Relaxed structures from a DFT study of Si at the coincidence interface of Cu(111) with Al-terminated wurtzite AlN(0001)

They can include metastable forms and reference structures, such as a clean host or a free molecule. Learned potentials proposed many of the starting structures, and made any amorphous part.

A slab (Al36Cu91N36, net moment 0.2 μB), relaxed in r2SCAN with the first 31 atoms held:
163
Lattice="8.849 2.1896 0 -6.3207 6.5687 0 0 0 35.53" pbc="T T F"
Al -0.415 1.694 14.159
Al 2.531 2.423 14.184
Al 5.483 3.157 14.184
Al -2.521 3.886 14.184
Al 0.422 4.619 14.184
Al 3.371 5.346 14.184
Al -4.636 6.073 14.159
Al -1.685 6.801 14.184
Al 1.267 7.539 14.159
N 2.531 8.751 14.692
N -2.099 2.185 14.769
N 0.847 2.913 14.765
N 3.795 3.642 14.85
N 1.684 5.836 14.769
N 4.637 6.56 14.765
N -3.369 7.286 14.769
N -0.42 8.023 14.765
N -1.261 5.102 14.871
Cu 2.531 8.751 16.649
Cu 6.308 2.038 16.653
Cu -1.423 2.163 16.673
Cu 3.805 2.225 16.668
Cu 1.149 2.268 16.653
Cu -0.071 4.347 16.747
Cu 2.562 4.343 16.668
Cu -2.511 4.448 16.747
Cu 5.018 4.36 16.668
Cu 1.365 6.431 16.673
Cu -1.203 6.511 16.747
Cu 3.928 6.621 16.653
Cu -3.726 6.712 16.673
Al 3 0.767 6.519
Al -2.102 2.186 6.493
Al 1.642 5.792 6.496
Al 0.857 2.956 6.598
Al 3.777 3.601 6.561
Al -1.218 5.117 6.599
Al -0.461 8.002 6.57
Al 4.65 6.545 6.93
Al 8.834 2.195 6.965
N -0.421 1.734 7.228
N 5.487 3.161 7.208
N -2.491 3.885 7.222
N 3.351 5.329 7.196
N -4.608 6.096 7.194
N 1.247 7.512 7.206
N 2.515 2.417 7.261
N 0.425 4.618 7.295
N -1.693 6.79 7.268
Al 5.481 3.157 9.128
Al -0.426 1.737 9.174
Al 2.53 2.425 9.159
Al -2.491 3.877 9.165
Al 0.426 4.616 9.179
Al 3.346 5.319 9.15
Al -4.602 6.099 9.192
Al -1.684 6.805 9.164
Al 1.236 7.507 9.162
N 3.799 3.639 9.746
N 4.639 6.552 9.687
N 2.526 8.752 9.675
N 2.962 0.733 9.772
N 5.895 1.459 9.752
N 0.852 2.917 9.773
N 6.737 4.37 9.757
N -1.26 5.105 9.77
N 1.69 5.829 9.766
Al 0.851 2.915 11.684
Al 3.798 3.64 11.661
Al 6.74 4.372 11.675
Al -1.261 5.104 11.675
Al 1.686 5.829 11.68
Al 4.638 6.553 11.658
Al -3.361 7.296 11.684
Al -0.425 8.026 11.672
Al 2.526 8.752 11.654
N -0.419 1.695 12.228
N -4.633 6.069 12.213
N 1.264 7.537 12.227
N 2.54 2.43 12.267
N 5.474 3.16 12.263
N -2.528 3.89 12.256
N 0.419 4.617 12.269
N 3.376 5.339 12.253
N -1.678 6.801 12.268
Cu 5.039 1.444 18.731
Cu -0.02 1.451 18.685
Cu 2.499 1.49 18.713
Cu 3.795 3.642 18.737
Cu 6.307 3.594 18.712
Cu 1.27 3.663 18.73
Cu 2.58 5.84 18.712
Cu 5.077 5.817 18.73
Cu -5.042 5.851 18.685
Cu 1.279 8 18.685
Cu -1.273 3.618 18.765
Cu 0.029 5.833 18.765
Cu -2.54 5.853 18.765
Cu 1.261 0.717 20.781
Cu -2.53 2.894 20.805
Cu 0.006 2.902 20.798
Cu 2.528 2.91 20.802
Cu 5.055 2.904 20.802
Cu 7.587 2.901 20.78
Cu -3.796 5.093 20.798
Cu -1.263 5.095 20.809
Cu 1.277 5.099 20.805
Cu 3.797 5.096 20.802
Cu -2.536 7.293 20.806
Cu 0.001 7.291 20.798
Cu 2.533 7.289 20.781
Cu 2.525 8.742 22.849
Cu -1.266 2.17 22.857
Cu 1.263 2.17 22.858
Cu 3.789 2.173 22.867
Cu 6.318 2.174 22.858
Cu -2.532 4.36 22.863
Cu 0 4.361 22.863
Cu 2.527 4.361 22.867
Cu 5.052 4.361 22.867
Cu -3.798 6.551 22.857
Cu -1.268 6.553 22.863
Cu 1.262 6.554 22.857
Cu 3.787 6.552 22.858
Cu -0.007 1.444 24.921
Cu 2.522 1.443 24.925
Cu 5.051 1.445 24.926
Cu -1.271 3.633 24.924
Cu 1.258 3.632 24.926
Cu 3.786 3.634 24.932
Cu 6.315 3.635 24.926
Cu -5.065 5.824 24.921
Cu -2.536 5.824 24.923
Cu -0.006 5.824 24.923
Cu 2.521 5.824 24.925
Cu 5.049 5.824 24.926
Cu 1.258 8.014 24.921
Cu 1.254 0.708 26.981
Cu -2.538 2.898 26.982
Cu -0.01 2.898 26.981
Cu 2.518 2.897 26.984
Cu 5.048 2.898 26.984
Cu 7.576 2.898 26.981
Cu -3.804 5.088 26.981
Cu -1.274 5.088 26.98
Cu 1.254 5.088 26.981
Cu 3.782 5.088 26.984
Cu -2.538 7.278 26.982
Cu -0.009 7.278 26.981
Cu 2.518 7.277 26.981
Cu -1.273 2.167 29.023
Cu 1.255 2.166 29.024
Cu 3.784 2.167 29.025
Cu 6.313 2.167 29.024
Cu -2.538 4.357 29.022
Cu -0.01 4.356 29.022
Cu 2.518 4.356 29.025
Cu 5.048 4.357 29.024
Cu -3.802 6.546 29.023
Cu -1.273 6.546 29.022
Cu 1.255 6.546 29.023
Cu 3.783 6.546 29.024
Cu 2.519 8.735 29.024

A slab (Al36Cu91N36Si, net moment 0.1 μB), relaxed in r2SCAN with the first 31 atoms held:
164
Lattice="8.849 2.1896 0 -6.3207 6.5687 0 0 0 35.53" pbc="T T F"
Al -0.415 1.694 14.159
Al 2.531 2.423 14.184
Al 5.483 3.157 14.184
Al -2.521 3.886 14.184
Al 0.422 4.619 14.184
Al 3.371 5.346 14.184
Al -4.636 6.073 14.159
Al -1.685 6.801 14.184
Al 1.267 7.539 14.159
N 2.531 8.751 14.692
N -2.099 2.185 14.769
N 0.847 2.913 14.765
N 3.795 3.642 14.85
N 1.684 5.836 14.769
N 4.637 6.56 14.765
N -3.369 7.286 14.769
N -0.42 8.023 14.765
N -1.261 5.102 14.871
Cu 2.531 8.751 16.649
Cu 6.308 2.038 16.653
Cu -1.423 2.163 16.673
Cu 3.805 2.225 16.668
Cu 1.149 2.268 16.653
Cu -0.071 4.347 16.747
Cu 2.562 4.343 16.668
Cu -2.511 4.448 16.747
Cu 5.018 4.36 16.668
Cu 1.365 6.431 16.673
Cu -1.203 6.511 16.747
Cu 3.928 6.621 16.653
Cu -3.726 6.712 16.673
Si 5.499 3.151 4.657
Al 3.92 3.605 6.506
Al -1.343 5.127 6.499
Al -6.285 6.552 6.541
Al 5.857 1.565 6.551
Al 6.648 4.301 6.551
Al -4.162 4.433 6.615
Al -3.358 7.211 6.604
Al 0.835 2.886 6.934
Al 1.692 5.86 6.935
N 2.56 2.41 7.137
N 3.406 5.342 7.138
N -0.461 1.675 7.19
N -2.51 3.856 7.224
N 0.39 4.625 7.161
N -1.654 6.822 7.225
N 1.242 7.575 7.19
N -4.648 6.079 7.329
N 5.469 3.16 7.453
Al -0.461 1.671 9.146
Al 2.576 2.414 9.123
Al -2.522 3.871 9.132
Al 3.416 5.33 9.124
Al -1.672 6.816 9.132
Al 1.244 7.579 9.146
Al 0.385 4.626 9.159
Al -4.636 6.076 9.205
Al 5.48 3.157 9.257
N 0.851 2.904 9.654
N -1.276 5.106 9.746
N 1.695 5.837 9.653
N -2.097 2.198 9.801
N 3.771 3.649 9.78
N 4.645 6.547 9.754
N -3.354 7.299 9.754
N -0.421 8.006 9.802
N 2.519 8.755 9.764
Al 0.851 2.908 11.64
Al 1.692 5.833 11.639
Al -2.1 2.194 11.692
Al 3.785 3.645 11.677
Al -1.268 5.104 11.659
Al 4.642 6.553 11.671
Al -3.359 7.293 11.67
Al -0.421 8.014 11.693
Al 2.527 8.752 11.676
N -0.409 1.706 12.24
N 0.425 4.614 12.229
N -4.627 6.072 12.231
N 1.269 7.523 12.24
N 2.529 2.426 12.26
N 5.473 3.161 12.268
N -2.522 3.896 12.278
N 3.366 5.344 12.26
N -1.683 6.795 12.278
Cu 5.039 1.443 18.731
Cu -0.021 1.451 18.686
Cu 2.499 1.489 18.714
Cu 3.795 3.641 18.737
Cu 6.307 3.594 18.712
Cu 1.269 3.662 18.731
Cu 2.58 5.839 18.713
Cu 5.076 5.817 18.73
Cu -5.042 5.85 18.686
Cu 1.278 7.999 18.685
Cu -1.273 3.617 18.765
Cu 0.028 5.832 18.766
Cu -2.54 5.852 18.766
Cu 1.26 0.716 20.782
Cu -2.53 2.893 20.805
Cu 0.005 2.902 20.799
Cu 2.527 2.909 20.802
Cu 5.054 2.903 20.802
Cu 7.587 2.9 20.781
Cu -3.796 5.092 20.799
Cu -1.263 5.094 20.81
Cu 1.276 5.099 20.806
Cu 3.796 5.095 20.802
Cu -2.536 7.293 20.806
Cu 0.001 7.29 20.798
Cu 2.532 7.288 20.781
Cu 2.524 8.741 22.849
Cu -1.267 2.169 22.857
Cu 1.262 2.169 22.858
Cu 3.788 2.172 22.867
Cu 6.317 2.173 22.858
Cu -2.533 4.359 22.863
Cu -0.001 4.36 22.863
Cu 2.527 4.36 22.867
Cu 5.051 4.359 22.867
Cu -3.799 6.55 22.857
Cu -1.269 6.552 22.863
Cu 1.261 6.553 22.857
Cu 3.786 6.551 22.858
Cu -0.008 1.442 24.921
Cu 2.521 1.442 24.926
Cu 5.05 1.444 24.926
Cu -1.272 3.632 24.924
Cu 1.257 3.631 24.926
Cu 3.785 3.633 24.932
Cu 6.314 3.633 24.926
Cu -5.066 5.823 24.921
Cu -2.537 5.822 24.924
Cu -0.007 5.823 24.923
Cu 2.52 5.823 24.926
Cu 5.048 5.823 24.927
Cu 1.257 8.013 24.921
Cu 1.253 0.707 26.982
Cu -2.539 2.897 26.982
Cu -0.011 2.896 26.981
Cu 2.517 2.896 26.984
Cu 5.047 2.897 26.984
Cu 7.575 2.897 26.981
Cu -3.805 5.087 26.982
Cu -1.276 5.087 26.98
Cu 1.253 5.086 26.982
Cu 3.781 5.086 26.984
Cu -2.539 7.276 26.982
Cu -0.01 7.276 26.981
Cu 2.517 7.276 26.981
Cu -1.274 2.166 29.023
Cu 1.254 2.165 29.025
Cu 3.783 2.165 29.025
Cu 6.311 2.166 29.024
Cu -2.539 4.356 29.022
Cu -0.011 4.355 29.023
Cu 2.517 4.355 29.025
Cu 5.047 4.356 29.025
Cu -3.803 6.545 29.024
Cu -1.274 6.545 29.023
Cu 1.253 6.545 29.023
Cu 3.781 6.545 29.025
Cu 2.518 8.734 29.024

A slab (Al36Cu91N36Si, net moment 1.8 μB), relaxed in r2SCAN with the first 31 atoms held:
164
Lattice="8.849 2.1896 0 -6.3207 6.5687 0 0 0 35.53" pbc="T T F"
Al -0.415 1.694 14.159
Al 2.531 2.423 14.184
Al 5.483 3.157 14.184
Al -2.521 3.886 14.184
Al 0.422 4.619 14.184
Al 3.371 5.346 14.184
Al -4.636 6.073 14.159
Al -1.685 6.801 14.184
Al 1.267 7.539 14.159
N 2.531 8.751 14.692
N -2.099 2.185 14.769
N 0.847 2.913 14.765
N 3.795 3.642 14.85
N 1.684 5.836 14.769
N 4.637 6.56 14.765
N -3.369 7.286 14.769
N -0.42 8.023 14.765
N -1.261 5.102 14.871
Cu 2.531 8.751 16.649
Cu 6.308 2.038 16.653
Cu -1.423 2.163 16.673
Cu 3.805 2.225 16.668
Cu 1.149 2.268 16.653
Cu -0.071 4.347 16.747
Cu 2.562 4.343 16.668
Cu -2.511 4.448 16.747
Cu 5.018 4.36 16.668
Cu 1.365 6.431 16.673
Cu -1.203 6.511 16.747
Cu 3.928 6.621 16.653
Cu -3.726 6.712 16.673
Si -2.528 3.884 4.657
Al -2.13 2.289 6.527
Al -4.106 4.343 6.527
Al -1.342 5.024 6.529
Al 2.488 8.71 6.529
Al 1.69 5.863 6.551
Al -0.388 8.023 6.551
Al 3.839 3.684 6.818
Al 0.789 2.928 6.854
Al -3.354 7.234 6.853
N 2.533 2.427 7.123
N -0.45 1.669 7.193
N 5.518 3.16 7.21
N 0.407 4.652 7.198
N 3.378 5.382 7.209
N -4.661 6.045 7.192
N -1.647 6.786 7.199
N 1.255 7.524 7.268
N -2.525 3.887 7.442
Al -0.453 1.674 9.142
Al 5.515 3.157 9.146
Al 0.407 4.649 9.141
Al 3.375 5.379 9.145
Al -4.657 6.041 9.141
Al -1.649 6.787 9.141
Al 2.533 2.427 9.184
Al 1.262 7.531 9.161
Al -2.527 3.885 9.25
N 0.835 2.915 9.68
N 3.802 3.649 9.692
N -3.366 7.28 9.679
N 2.53 8.75 9.745
N 6.747 4.356 9.797
N -1.249 5.114 9.794
N 1.689 5.826 9.753
N 4.621 6.564 9.797
N -0.425 8.024 9.753
Al 3.8 3.647 11.649
Al 0.841 2.916 11.654
Al 6.746 4.367 11.693
Al -1.256 5.107 11.685
Al 1.686 5.829 11.67
Al 4.63 6.56 11.694
Al -3.364 7.283 11.652
Al -0.422 8.024 11.671
Al 2.531 8.751 11.666
N -0.411 1.701 12.237
N 2.536 2.426 12.221
N -4.628 6.081 12.237
N 1.263 7.532 12.236
N 5.468 3.158 12.263
N -2.522 3.891 12.268
N 0.425 4.61 12.263
N 3.369 5.331 12.263
N -1.686 6.806 12.263
Cu 5.04 1.444 18.731
Cu -0.02 1.452 18.685
Cu 2.499 1.49 18.713
Cu 3.795 3.642 18.737
Cu 6.307 3.594 18.712
Cu 1.27 3.663 18.731
Cu 2.58 5.84 18.713
Cu 5.077 5.818 18.73
Cu -5.042 5.851 18.685
Cu 1.279 8 18.685
Cu -1.273 3.618 18.765
Cu 0.029 5.833 18.766
Cu -2.54 5.853 18.765
Cu 1.261 0.717 20.782
Cu -2.53 2.894 20.805
Cu 0.006 2.903 20.798
Cu 2.528 2.91 20.802
Cu 5.055 2.904 20.802
Cu 7.587 2.902 20.78
Cu -3.796 5.093 20.798
Cu -1.262 5.096 20.809
Cu 1.277 5.1 20.805
Cu 3.797 5.096 20.802
Cu -2.536 7.294 20.806
Cu 0.001 7.291 20.798
Cu 2.533 7.289 20.781
Cu 2.525 8.742 22.849
Cu -1.266 2.171 22.857
Cu 1.263 2.171 22.858
Cu 3.789 2.174 22.867
Cu 6.318 2.175 22.858
Cu -2.532 4.361 22.863
Cu 0 4.362 22.863
Cu 2.528 4.362 22.867
Cu 5.052 4.361 22.867
Cu -3.798 6.552 22.857
Cu -1.268 6.553 22.863
Cu 1.263 6.554 22.857
Cu 3.787 6.553 22.858
Cu -0.006 1.445 24.921
Cu 2.522 1.444 24.926
Cu 5.051 1.446 24.926
Cu -1.27 3.634 24.924
Cu 1.258 3.634 24.926
Cu 3.787 3.635 24.932
Cu 6.315 3.636 24.926
Cu -5.064 5.825 24.921
Cu -2.536 5.825 24.924
Cu -0.006 5.825 24.923
Cu 2.522 5.825 24.926
Cu 5.049 5.825 24.926
Cu 1.259 8.015 24.921
Cu 1.254 0.71 26.982
Cu -2.538 2.9 26.982
Cu -0.009 2.899 26.981
Cu 2.519 2.899 26.984
Cu 5.048 2.899 26.984
Cu 7.576 2.899 26.981
Cu -3.803 5.09 26.981
Cu -1.274 5.089 26.98
Cu 1.254 5.089 26.982
Cu 3.782 5.089 26.984
Cu -2.538 7.279 26.982
Cu -0.009 7.279 26.981
Cu 2.518 7.279 26.981
Cu -1.273 2.168 29.023
Cu 1.255 2.167 29.025
Cu 3.784 2.168 29.025
Cu 6.313 2.169 29.024
Cu -2.538 4.358 29.022
Cu -0.01 4.357 29.022
Cu 2.519 4.358 29.025
Cu 5.048 4.358 29.024
Cu -3.801 6.547 29.023
Cu -1.273 6.548 29.023
Cu 1.255 6.547 29.023
Cu 3.783 6.548 29.024
Cu 2.52 8.737 29.024

A slab (Al36Cu90N36Si), relaxed in r2SCAN with the first 31 atoms held:
163
Lattice="8.849 2.1896 0 -6.3207 6.5687 0 0 0 35.53" pbc="T T F"
Al -0.415 1.694 14.159
Al 2.531 2.423 14.184
Al 5.483 3.157 14.184
Al -2.521 3.886 14.184
Al 0.422 4.619 14.184
Al 3.371 5.346 14.184
Al -4.636 6.073 14.159
Al -1.685 6.801 14.184
Al 1.267 7.539 14.159
N 2.531 8.751 14.692
N -2.099 2.185 14.769
N 0.847 2.913 14.765
N 3.795 3.642 14.85
N 1.684 5.836 14.769
N 4.637 6.56 14.765
N -3.369 7.286 14.769
N -0.42 8.023 14.765
N -1.261 5.102 14.871
Cu 2.531 8.751 16.649
Cu 6.308 2.038 16.653
Cu -1.423 2.163 16.673
Cu 3.805 2.225 16.668
Cu 1.149 2.268 16.653
Cu -0.071 4.347 16.747
Cu 2.562 4.343 16.668
Cu -2.511 4.448 16.747
Cu 5.018 4.36 16.668
Cu 1.365 6.431 16.673
Cu -1.203 6.511 16.747
Cu 3.928 6.621 16.653
Cu -3.726 6.712 16.673
Al 0.844 2.911 6.504
Al 3.795 3.642 6.502
Al -1.262 5.102 6.501
Al 4.638 6.563 6.504
Al -0.417 8.021 6.504
Al 2.531 8.751 6.512
Al 6.746 4.371 6.877
Al 1.688 5.833 6.876
Al -3.369 7.291 6.878
N -0.398 1.691 7.237
N 2.526 2.446 7.23
N 5.465 3.14 7.23
N -2.53 3.906 7.23
N 0.409 4.601 7.23
N 3.394 5.339 7.229
N -4.647 6.06 7.237
N -1.662 6.798 7.23
N 1.261 7.555 7.236
Al -0.396 1.69 9.166
Al 2.526 2.449 9.157
Al 5.464 3.139 9.157
Al -2.532 3.908 9.156
Al 0.408 4.598 9.156
Al 3.396 5.338 9.156
Al -4.649 6.058 9.166
Al -1.66 6.799 9.156
Al 1.26 7.557 9.165
N 6.742 4.373 9.716
N 1.689 5.829 9.715
N -3.366 7.293 9.715
N 0.848 2.915 9.766
N 3.795 3.642 9.761
N -1.261 5.102 9.762
N 4.639 6.558 9.766
N -0.422 8.023 9.766
N 2.531 8.751 9.763
Al 0.849 2.914 11.678
Al 3.795 3.642 11.669
Al 6.743 4.375 11.658
Al -1.261 5.102 11.67
Al 1.686 5.829 11.658
Al 4.638 6.558 11.678
Al -3.365 7.291 11.658
Al -0.422 8.023 11.678
Al 2.531 8.751 11.676
N -0.423 1.702 12.237
N -4.625 6.076 12.237
N 1.264 7.528 12.237
N 2.539 2.424 12.262
N 5.478 3.163 12.262
N -2.521 3.887 12.264
N 0.421 4.618 12.264
N 3.369 5.339 12.262
N -1.684 6.801 12.264
Cu 5.039 1.443 18.732
Cu -0.022 1.451 18.686
Cu 2.498 1.489 18.714
Cu 3.795 3.642 18.738
Cu 6.307 3.595 18.712
Cu 1.27 3.662 18.731
Cu 2.58 5.839 18.713
Cu 5.076 5.817 18.731
Cu -5.042 5.851 18.685
Cu 1.278 8 18.685
Cu -1.274 3.619 18.766
Cu 0.029 5.832 18.766
Cu -2.54 5.852 18.766
Cu 1.261 0.717 20.782
Cu -2.528 2.897 20.806
Cu 0.007 2.903 20.796
Cu 2.529 2.911 20.804
Cu 5.057 2.906 20.802
Cu 7.588 2.902 20.782
Cu -3.794 5.093 20.798
Cu -1.262 5.097 20.811
Cu 1.278 5.1 20.806
Cu 3.797 5.096 20.802
Cu -2.536 7.295 20.805
Cu 0.003 7.291 20.797
Cu 2.534 7.291 20.781
Cu -1.264 2.171 22.856
Cu 1.266 2.17 22.858
Cu 3.795 2.175 22.866
Cu 6.321 2.171 22.858
Cu -2.527 4.361 22.868
Cu 0.004 4.362 22.863
Cu 2.53 4.36 22.872
Cu 5.054 4.363 22.864
Cu -3.797 6.549 22.855
Cu -1.268 6.555 22.863
Cu 1.268 6.554 22.856
Cu 3.791 6.552 22.858
Cu 2.527 8.743 22.855
Cu -0.001 1.446 24.926
Cu 2.542 1.432 24.917
Cu 5.057 1.444 24.935
Cu -1.261 3.63 24.93
Cu 1.26 3.628 24.932
Cu 3.789 3.634 24.938
Cu 6.304 3.626 24.917
Cu -5.06 5.822 24.924
Cu -2.531 5.819 24.929
Cu 0 5.84 24.915
Cu 2.529 5.821 24.929
Cu 5.053 5.825 24.93
Cu 1.266 8.014 24.926
Cu 1.25 0.716 26.982
Cu -2.523 2.907 26.983
Si -0.003 2.9 26.977
Cu 2.516 2.899 26.986
Cu 5.052 2.903 26.994
Cu 7.587 2.909 26.982
Cu -3.799 5.096 26.99
Cu -1.262 5.084 26.982
Cu 1.261 5.079 26.983
Cu 3.794 5.09 26.994
Cu -2.53 7.276 26.992
Cu 0.002 7.284 26.991
Cu 2.522 7.274 26.989
Cu -1.258 2.176 29.02
Cu 1.253 2.174 29.022
Cu 3.786 2.169 29.033
Cu 6.32 2.175 29.031
Cu -0.003 4.349 29.02
Cu -2.54 4.366 29.046
Cu 2.534 4.365 29.05
Cu 5.06 4.359 29.034
Cu -1.264 6.548 29.03
Cu 1.258 6.546 29.03
Cu 3.789 6.55 29.031
Cu -3.796 6.555 29.03
Cu 2.526 8.728 29.046

A slab (Al36Cu91N36Si, net moment 1.9 μB), relaxed in r2SCAN with the first 31 atoms held:
164
Lattice="8.849 2.1896 0 -6.3207 6.5687 0 0 0 35.53" pbc="T T F"
Al -0.415 1.694 14.159
Al 2.531 2.423 14.184
Al 5.483 3.157 14.184
Al -2.521 3.886 14.184
Al 0.422 4.619 14.184
Al 3.371 5.346 14.184
Al -4.636 6.073 14.159
Al -1.685 6.801 14.184
Al 1.267 7.539 14.159
N 2.531 8.751 14.692
N -2.099 2.185 14.769
N 0.847 2.913 14.765
N 3.795 3.642 14.85
N 1.684 5.836 14.769
N 4.637 6.56 14.765
N -3.369 7.286 14.769
N -0.42 8.023 14.765
N -1.261 5.102 14.871
Cu 2.531 8.751 16.649
Cu 6.308 2.038 16.653
Cu -1.423 2.163 16.673
Cu 3.805 2.225 16.668
Cu 1.149 2.268 16.653
Cu -0.071 4.347 16.747
Cu 2.562 4.343 16.668
Cu -2.511 4.448 16.747
Cu 5.018 4.36 16.668
Cu 1.365 6.431 16.673
Cu -1.203 6.511 16.747
Cu 3.928 6.621 16.653
Cu -3.726 6.712 16.673
Si -1.688 6.824 4.658
Al 3.787 3.673 6.526
Al -1.293 5.228 6.506
Al 2.552 8.667 6.508
Al 1.751 5.881 6.611
Al 4.559 6.576 6.609
Al -3.258 7.242 6.552
Al -0.493 7.926 6.552
Al 0.874 2.914 6.933
Al 6.719 4.361 6.935
N -2.539 3.914 7.136
N 0.423 4.647 7.136
N -0.41 1.661 7.163
N 2.571 2.4 7.187
N 5.457 3.115 7.186
N -4.613 6.103 7.231
N 1.236 7.55 7.23
N 3.378 5.327 7.32
N -1.679 6.792 7.453
Al 2.575 2.402 9.138
Al 5.452 3.115 9.137
Al -2.535 3.93 9.122
Al 0.412 4.658 9.122
Al -4.622 6.085 9.14
Al 1.252 7.539 9.14
Al -0.409 1.657 9.168
Al 3.375 5.34 9.194
Al -1.683 6.805 9.257
N 0.855 2.921 9.653
N 6.733 4.376 9.652
N 2.535 8.736 9.746
N 2.938 0.727 9.802
N 5.913 1.464 9.802
N 3.798 3.63 9.764
N -4.205 4.379 9.753
N -1.256 5.077 9.78
N 1.678 5.835 9.753
Al 0.853 2.918 11.64
Al 6.737 4.377 11.639
Al 3.796 3.638 11.669
Al -4.209 4.373 11.671
Al -1.258 5.09 11.678
Al 1.682 5.832 11.67
Al -3.374 7.291 11.693
Al -0.414 8.027 11.693
Al 2.533 8.742 11.664
N -0.42 1.706 12.202
N 2.529 2.433 12.265
N 5.481 3.169 12.264
N -2.524 3.88 12.262
N 0.424 4.608 12.262
N 3.372 5.339 12.256
N -4.633 6.069 12.252
N -1.679 6.796 12.27
N 1.268 7.531 12.252
Cu 5.04 1.444 18.731
Cu -0.02 1.451 18.686
Cu 2.499 1.49 18.714
Cu 3.795 3.642 18.737
Cu 6.307 3.594 18.712
Cu 1.27 3.663 18.731
Cu 2.58 5.84 18.713
Cu 5.077 5.817 18.73
Cu -5.042 5.851 18.686
Cu 1.279 8 18.685
Cu -1.273 3.618 18.765
Cu 0.028 5.832 18.766
Cu -2.54 5.852 18.766
Cu 1.261 0.717 20.782
Cu -2.53 2.894 20.805
Cu 0.006 2.902 20.799
Cu 2.528 2.91 20.802
Cu 5.055 2.904 20.802
Cu 7.587 2.901 20.781
Cu -3.796 5.093 20.799
Cu -1.263 5.095 20.81
Cu 1.277 5.099 20.806
Cu 3.797 5.096 20.802
Cu -2.536 7.293 20.806
Cu 0.001 7.291 20.798
Cu 2.533 7.289 20.781
Cu 2.525 8.741 22.849
Cu -1.266 2.17 22.857
Cu 1.263 2.17 22.858
Cu 3.789 2.173 22.867
Cu 6.318 2.174 22.858
Cu -2.532 4.36 22.863
Cu 0 4.361 22.863
Cu 2.528 4.361 22.867
Cu 5.052 4.36 22.867
Cu -3.798 6.551 22.857
Cu -1.268 6.553 22.863
Cu 1.262 6.553 22.857
Cu 3.787 6.552 22.858
Cu -0.007 1.443 24.921
Cu 2.522 1.443 24.926
Cu 5.051 1.445 24.926
Cu -1.27 3.633 24.924
Cu 1.258 3.632 24.926
Cu 3.786 3.634 24.932
Cu 6.315 3.635 24.926
Cu -5.065 5.824 24.921
Cu -2.536 5.823 24.924
Cu -0.006 5.824 24.924
Cu 2.521 5.824 24.926
Cu 5.049 5.824 24.927
Cu 1.258 8.014 24.921
Cu 1.254 0.708 26.982
Cu -2.538 2.898 26.982
Cu -0.009 2.897 26.982
Cu 2.518 2.897 26.985
Cu 5.048 2.898 26.984
Cu 7.576 2.898 26.982
Cu -3.804 5.088 26.982
Cu -1.274 5.088 26.98
Cu 1.254 5.087 26.982
Cu 3.782 5.088 26.984
Cu -2.538 7.277 26.982
Cu -0.009 7.277 26.981
Cu 2.518 7.277 26.981
Cu -1.273 2.167 29.023
Cu 1.255 2.166 29.025
Cu 3.784 2.167 29.025
Cu 6.313 2.167 29.024
Cu -2.538 4.357 29.023
Cu -0.01 4.356 29.023
Cu 2.518 4.356 29.025
Cu 5.048 4.357 29.025
Cu -3.802 6.546 29.024
Cu -1.273 6.546 29.023
Cu 1.255 6.546 29.023
Cu 3.783 6.546 29.025
Cu 2.519 8.735 29.024
